Computed values

compound & space group & system & functional & shortest F–Ge separation, defect charge +1 [Å] & off-center displacement of F (charge state +1) [Å] & shortest F–Ge separation, defect charge -1 [Å] & off-center displacement of F (charge state -1) [Å] \\
\hline
triclinic Ge4Se3S & P-1, #2 & fluorine replacing selenium (F_Se), chemically ordered alloy, 2i site, 3 Ge neighbors, mean bond length 2.57 Å & r²SCAN+rVV10 & 1.85 & 0.60 & 1.84 & 1.03 \\